DFT results

[r²SCAN] GaAg₂PdY₄ (#166): intensity reflection coefficient at 450 nm = 41 %, intensity reflection coefficient at 550 nm = 39 %, intensity reflection coefficient at 633 nm = 46 %, intensity reflection coefficient at 650 nm = 47 %
[r²SCAN] Ca3Rh4P4 (I-43m): intensity reflection coefficient at 450 nm = 38 %, intensity reflection coefficient at 550 nm = 45 %, intensity reflection coefficient at 633 nm = 48 %, intensity reflection coefficient at 650 nm = 48 %
[r²SCAN] AgPt2S4 (Fd-3m): intensity reflection coefficient at 450 nm = 45 %, intensity reflection coefficient at 550 nm = 41 %, intensity reflection coefficient at 633 nm = 39 %, intensity reflection coefficient at 650 nm = 39 %
[r²SCAN] MnW₄V₅ (#123): intensity reflection coefficient at 450 nm = 54 %, intensity reflection coefficient at 550 nm = 56 %, intensity reflection coefficient at 633 nm = 57 %, intensity reflection coefficient at 650 nm = 57 %
[r²SCAN] La3Ni2B2N3 (I4/mmm): intensity reflection coefficient at 450 nm = 35 %, intensity reflection coefficient at 550 nm = 34 %, intensity reflection coefficient at 633 nm = 29 %, intensity reflection coefficient at 650 nm = 28 %
[r²SCAN] Pd₄Rh₂W (#12): intensity reflection coefficient at 450 nm = 70 %, intensity reflection coefficient at 550 nm = 69 %, intensity reflection coefficient at 633 nm = 67 %, intensity reflection coefficient at 650 nm = 67 %
[r²SCAN] HoNiSn (Pnma): intensity reflection coefficient at 450 nm = 43 %, intensity reflection coefficient at 550 nm = 42 %, intensity reflection coefficient at 633 nm = 49 %, intensity reflection coefficient at 650 nm = 49 %
[r2SCAN+rVV10] La2MgBi5 (Cmmm): intensity reflection coefficient at 450 nm = 59 %, intensity reflection coefficient at 550 nm = 60 %, intensity reflection coefficient at 633 nm = 61 %, intensity reflection coefficient at 650 nm = 61 %
[r²SCAN] IrRhCr (#107): intensity reflection coefficient at 450 nm = 66 %, intensity reflection coefficient at 550 nm = 68 %, intensity reflection coefficient at 633 nm = 70 %, intensity reflection coefficient at 650 nm = 70 %
[r²SCAN] SnNbHf₂ (#123): intensity reflection coefficient at 450 nm = 51 %, intensity reflection coefficient at 550 nm = 53 %, intensity reflection coefficient at 633 nm = 52 %, intensity reflection coefficient at 650 nm = 53 %
[r²SCAN] Al₉Pt₃Mg₂ (#63): intensity reflection coefficient at 450 nm = 60 %, intensity reflection coefficient at 550 nm = 59 %, intensity reflection coefficient at 633 nm = 60 %, intensity reflection coefficient at 650 nm = 60 %
[r²SCAN] AgCu2MnS4 (I-42m): intensity reflection coefficient at 450 nm = 29 %, intensity reflection coefficient at 550 nm = 25 %, intensity reflection coefficient at 633 nm = 12 %, intensity reflection coefficient at 650 nm = 10 %
[r2SCAN+rVV10] SnAuTlTe₂ (#13): intensity reflection coefficient at 450 nm = 49 %, intensity reflection coefficient at 550 nm = 48 %, intensity reflection coefficient at 633 nm = 48 %, intensity reflection coefficient at 650 nm = 48 %
[r²SCAN] In₆AuSr (#123): intensity reflection coefficient at 450 nm = 68 %, intensity reflection coefficient at 550 nm = 63 %, intensity reflection coefficient at 633 nm = 64 %, intensity reflection coefficient at 650 nm = 65 %
[r²SCAN] Pr2Mn3Cu9As7 (P-6): intensity reflection coefficient at 450 nm = 49 %, intensity reflection coefficient at 550 nm = 52 %, intensity reflection coefficient at 633 nm = 53 %, intensity reflection coefficient at 650 nm = 53 %
[r²SCAN] TiW3N4 (Pm-3m): intensity reflection coefficient at 450 nm = 86 %, intensity reflection coefficient at 550 nm = 92 %, intensity reflection coefficient at 633 nm = 92 %, intensity reflection coefficient at 650 nm = 92 %